Computed values

Crystal  Space group  Functional  Result
Li6TeS2  I4/mmm  r2SCAN shifted to the HSE06 gap  ordinary index n$_o$ at 589 nm (E ⊥ c) 2.10; index of refraction for c-polarized light (589 nm) 2.13
I$_6$K$_2$Zr  R-3  r2SCAN shifted to the HSE06 gap + SOC  ordinary index n$_o$ at 589 nm (E ⊥ c) 2.35; index of refraction for c-polarized light (589 nm) 2.42
Fr2KGa9  I-4m2  r2SCAN shifted to the HSE06 gap  ordinary index n$_o$ at 589 nm (E ⊥ c) 4.37; index of refraction for c-polarized light (589 nm) 5.53
Br$_4$CsNbO  C2  r2SCAN+rVV10 shifted to the HSE06 gap  index of refraction along b at a wavelength of 589 nm 2.01; n (λ = 589 nm, E nearly ⊥ ab) 2.27; refractive index for 589 nm light polarised at an angle of 3° to the a-axis 2.40
Cs$_3$PmPr$_2$S$_6$  C2/m  r2SCAN+rVV10 shifted to the HSE06 gap  n(589 nm, E ⊥ ab) 2.22; index of refraction along b at a wavelength of 589 nm 2.32; index of refraction along a at a wavelength of 589 nm 2.32
CdRuCl6  C2/m  r2SCAN+rVV10 shifted to the HSE06 gap  refractive index for 589 nm light polarised at an angle of 32° to the a-axis 2.08; index of refraction along b at a wavelength of 589 nm 2.16; refractive index (589 nm, 12° from c) 2.39
AgCl$_6$Cu  P-1  r2SCAN+rVV10 shifted to the HSE06 gap  index of refraction along b at a wavelength of 589 nm 0.29; refractive index for 589 nm light polarised at an angle of 55° to the a-axis 1.73; refractive index (589 nm, 31° from c) 2.20
RbGaZrBr6  P-31c  r2SCAN+rVV10 shifted to the HSE06 gap  ordinary index n$_o$ at 589 nm (E ⊥ c) 2.27; index of refraction for c-polarized light (589 nm) 1.97
O$_6$PSc  P2$_1$/c  r2SCAN shifted to the HSE06 gap  index of refraction along b at a wavelength of 589 nm 1.50; refractive index for 589 nm light polarised at an angle of 45° to the a-axis 1.54; refractive index (589 nm, 16° from c) 1.57
CsI$_4$KMn  P2$_1$/m  r2SCAN+U+rVV10 shifted to the HSE06 gap  principal refractive index at 589 nm (axis close to the bc-plane normal) 1.87; n (λ = 589 nm, E at 8° to b) 1.87; index of refraction for c-polarized light (589 nm) 1.89
FeLiO$_6$Tb$_2$  R-3  r2SCAN+U shifted to the HSE06 gap  ordinary index n$_o$ at 589 nm (E ⊥ c) 2.75; index of refraction for c-polarized light (589 nm) 2.76
IrLi$_8$O$_6$  R-3  r2SCAN shifted to the HSE06 gap  ordinary index n$_o$ at 589 nm (E ⊥ c) 1.93; index of refraction for c-polarized light (589 nm) 1.59
Ba$_3$MgO$_9$Sb$_2$  P-3m1  r2SCAN shifted to the HSE06 gap  ordinary index n$_o$ at 589 nm (E ⊥ c) 2.03; index of refraction for c-polarized light (589 nm) 2.05
H$_6$N$_2$Se$_4$Zn  P2$_1$  r2SCAN+rVV10 shifted to the HSE06 gap  refractive index (589 nm, 26° from c) 2.36; index of refraction along b at a wavelength of 589 nm 2.74; refractive index for 589 nm light polarised at an angle of 49° to the a-axis 3.01
LiMo$_2$O$_8$Tl$_3$  P6$_3$mc  r2SCAN shifted to the HSE06 gap  ordinary index n$_o$ at 589 nm (E ⊥ c) 2.15; index of refraction for c-polarized light (589 nm) 2.16
Cs$_6$S$_6$U  R-3  r2SCAN+rVV10 shifted to the HSE06 gap  ordinary index n$_o$ at 589 nm (E ⊥ c) 2.29; index of refraction for c-polarized light (589 nm) 2.24
O$_6$Rb$_2$Sr$_2$U  C2/m  r2SCAN shifted to the HSE06 gap  n(589 nm, E ⊥ ab) 1.73; index of refraction along a at a wavelength of 589 nm 1.79; index of refraction along b at a wavelength of 589 nm 1.81
BiCuS$_3$Sr  Cmcm  r2SCAN shifted to the HSE06 gap + SOC  index of refraction along a at a wavelength of 589 nm 3.45; index of refraction along b at a wavelength of 589 nm 3.27; index of refraction for c-polarized light (589 nm) 4.03
F$_8$GdHoLi$_2$  I-4  r2SCAN shifted to the HSE06 gap  ordinary index n$_o$ at 589 nm (E ⊥ c) 1.46; index of refraction for c-polarized light (589 nm) 1.47
thallium chromate (Tl$_2$CrO$_4$)  C2/m  r2SCAN shifted to the HSE06 gap  refractive index (589 nm, 11° from c) 2.33; refractive index for 589 nm light polarised at an angle of 34° to the a-axis 2.39; index of refraction along b at a wavelength of 589 nm 2.45
AgFe2Cl8  C2/m  r2SCAN+U+rVV10 shifted to the HSE06 gap  refractive index for 589 nm light polarised at an angle of 47° to the a-axis 2.05; index of refraction along b at a wavelength of 589 nm 2.02; refractive index (589 nm, 38° from c) 2.37
CuF$_2$Li  R-3m  r2SCAN shifted to the HSE06 gap  ordinary index n$_o$ at 589 nm (E ⊥ c) 2.02; index of refraction for c-polarized light (589 nm) 1.65
Tl2ErYSe4  P2/m  r2SCAN+rVV10 shifted to the HSE06 gap  index of refraction along b at a wavelength of 589 nm 2.91; index of refraction along a at a wavelength of 589 nm 2.91; n(589 nm, E ⊥ ab) 3.05
K2Li4SbP  Pmm2  r2SCAN shifted to the HSE06 gap  index of refraction along a at a wavelength of 589 nm 2.66; index of refraction along b at a wavelength of 589 nm 2.94; index of refraction for c-polarized light (589 nm) 2.90